Relaxed structures from a DFT study of B on Mg's site next to F on O's site in MgO (Fm-3m)

They can include metastable forms, forms that only their symmetry keeps from distorting, and reference structures, such as a clean host or a free molecule. Many lattices were held, and may come from another functional. Learned potentials proposed many of the starting structures, and made any amorphous part.

A supercell with the defect (1 B, 1 F, 79 Mg and 79 O atoms, charge -1, net moment 1 μB), relaxed in HSE06:
160
Lattice="4.2038 8.4076 -8.4076 8.4076 8.4076 4.2038 8.4076 -8.4076 4.2038" pbc="T T T"
Mg 4.225 6.29 -6.31
O 6.315 6.301 -6.303
Mg 6.32 8.404 -6.315
Mg 8.401 10.511 -6.304
Mg 10.511 2.139 -4.381
O 10.513 4.268 -4.284
O 8.416 2.1 -4.222
Mg 4.216 4.2 -4.198
O 6.314 4.204 -4.201
Mg 8.428 4.202 -4.201
Mg 12.593 4.203 -4.197
O 4.214 6.301 -4.201
Mg 6.325 6.295 -4.198
O 8.412 6.305 -4.204
Mg 10.512 6.321 -4.224
O 12.612 6.313 -4.198
O 6.347 8.38 -4.2
Mg 8.416 8.401 -4.202
O 10.505 8.412 -4.207
Mg 12.605 8.422 -4.196
O 8.417 10.51 -4.198
Mg 10.518 10.512 -4.217
O 12.589 10.509 -4.173
O 10.511 12.613 -4.207
F 10.478 2.451 -2.525
Mg 10.526 -0.099 -2.213
O 8.399 -0.017 -2.118
O 12.649 -0.043 -2.131
O 2.099 2.105 -2.102
Mg 4.197 2.104 -2.108
O 6.283 2.099 -2.126
O 14.724 2.093 -2.112
O 4.197 4.204 -2.102
Mg 6.315 4.197 -2.09
O 8.416 4.205 -2.102
O 12.592 4.193 -2.096
Mg 14.695 4.188 -2.087
O 16.81 4.204 -2.101
O 6.307 6.304 -2.102
Mg 8.402 6.314 -2.091
Mg 12.614 6.313 -2.09
O 14.71 6.297 -2.094
O 10.509 6.352 -2.123
O 8.411 8.413 -2.099
Mg 10.508 8.418 -2.106
O 12.609 8.414 -2.095
Mg 14.711 8.4 -2.093
Mg 8.412 10.512 -2.098
O 10.505 10.514 -2.098
Mg 12.606 10.512 -2.097
O 14.712 10.512 -2.085
Mg 10.514 12.605 -2.11
O 12.611 12.613 -2.094
Mg 14.72 12.619 -2.097
Mg 8.437 2.089 -2.018
Mg 12.56 2.066 -2.01
Mg 10.506 4.325 -2.049
B 10.541 1.139 -0.339
Mg 10.515 -2.167 0.029
Mg 6.29 -2.101 -0.014
O 8.41 -2.092 -0.004
O 2.105 -0.001 -0.008
Mg 4.192 -0.01 -0.009
O 6.263 -0.021 -0.011
Mg 8.321 0.033 0.01
Mg 12.711 0.001 0.012
Mg 2.086 2.103 0.014
O 4.183 2.103 -0.006
Mg 6.238 2.114 0
O 8.188 2.093 -0.001
O 12.793 2.068 0.013
Mg 14.762 2.106 0.009
Mg 8.47 4.136 -0.002
Mg 12.539 4.133 0.002
Mg 4.193 4.211 0.005
O 6.276 4.221 -0.004
O 14.73 4.213 0
Mg 16.818 4.207 -0.005
O 10.506 4.363 -0.016
Mg 6.313 6.291 -0.003
O 8.393 6.327 -0.002
Mg 10.508 6.339 0.017
O 12.623 6.327 -0.002
Mg 14.701 6.292 0.001
O 16.825 6.309 -0.002
Mg 18.924 6.28 -0.029
Mg 8.405 8.409 -0.002
O 10.508 8.422 0.001
Mg 12.614 8.41 -0.001
O 14.715 8.408 -0.004
Mg 16.805 8.415 -0.01
O 18.922 8.423 -0.023
Mg 10.51 10.512 -0.001
O 12.607 10.513 -0.002
Mg 14.726 10.514 0.008
O 10.511 12.604 0.001
O 10.539 -0.159 0.205
Mg 8.48 2.095 2.031
Mg 12.538 2.09 2.049
Mg 10.507 4.127 2.033
Mg 6.305 -4.168 2.068
O 8.41 -4.201 2.088
Mg 10.506 -4.208 2.118
Mg 4.204 -2.104 2.094
O 6.306 -2.08 2.079
Mg 8.415 -2.089 2.103
O 10.51 -2.126 2.131
Mg 12.608 -2.098 2.112
O 4.201 -0.004 2.098
Mg 6.298 0.017 2.1
O 8.397 0 2.109
O 12.628 -0.01 2.118
Mg 14.72 0.008 2.113
O 6.273 2.1 2.116
O 14.739 2.1 2.119
Mg 6.315 4.184 2.083
O 8.408 4.195 2.094
O 12.605 4.195 2.094
Mg 14.697 4.191 2.087
O 16.822 4.209 2.102
O 6.307 6.301 2.1
Mg 8.421 6.288 2.085
O 10.506 6.324 2.114
Mg 12.596 6.29 2.086
O 14.708 6.303 2.097
Mg 16.803 6.3 2.101
O 18.922 6.294 2.104
O 8.407 8.412 2.097
Mg 10.511 8.408 2.103
O 12.605 8.411 2.095
Mg 14.698 8.41 2.091
Mg 10.51 0.059 2.198
O 10.509 2.102 2.314
O 8.395 -6.311 4.192
O 10.498 -4.209 4.214
Mg 10.503 -2.109 4.216
O 12.607 -2.101 4.211
O 10.508 -0.021 4.25
Mg 12.616 0.006 4.21
O 14.716 -0.004 4.205
O 12.627 2.1 4.227
Mg 14.703 2.106 4.183
O 16.822 2.106 4.202
Mg 8.421 4.187 4.189
O 10.505 4.222 4.232
Mg 12.593 4.192 4.186
O 14.712 4.214 4.192
Mg 16.808 4.205 4.197
O 8.401 6.3 4.195
Mg 10.508 6.29 4.189
O 12.604 6.299 4.195
Mg 8.426 8.408 4.188
Mg 10.504 2.118 4.259
Mg 12.608 -2.11 6.304
O 12.617 -0.004 6.309
Mg 14.718 -0.017 6.281
Mg 12.603 2.107 6.29
O 14.721 2.106 6.256
Mg 16.829 2.106 6.285
O 12.613 4.206 6.298
